According to RPBE, Al on Ir's site next to a vacancy of Ir in fcc Ir (Fm-3m) (in the lowest form on its migration path) (remark: the same calculation in PBEsol missed its lab check) has an Ω$_{rel}$ of -5.6 Å3. According to r2SCAN, a vacancy on the vanadium sublattice in tetragonal VAl$_3$ (I4/mmm, No. 139) (D0₂₂ phase) has a relaxation volume in a 108-site supercell of 0.3 Å3. At the HSE06 level, B on Al's site next to C on N's site in wurtzite AlN (P63mc) (in its lowest form at each charge) (remark: not checked against measurements) shows a relaxation volume at charge -1, Fermi level at the top of the valence band of -5.8 Å3, a relaxation volume for q = -1, E$_F$ at the CBM of -12.8 Å3, a rate of change of the formation energy with equibiaxial tensile strain in (001), charge -1, Fermi level at the top of the valence band of 1 meV/%, a dE_f/dε for uniaxial stress ∥ [100] (ε > 0 in tension, q = -1, E$_F$ = E$_{VBM}$, min. over orientations) of -3 meV/% and a formation energy change per unit tensile strain under [100] uniaxial stress, highest value over orientations, q = -1, E$_F$ at the valence band maximum of 8 meV/%. According to PBEsol, molybdenum on a lattice site adjacent to a monovacancy in hexagonal close-packed Ru (in the lowest-energy configuration along its migration path) (remark: a rival form or path lies close; this method missed its lab check) has an Ω$_{rel}$ of -2.4 Å3.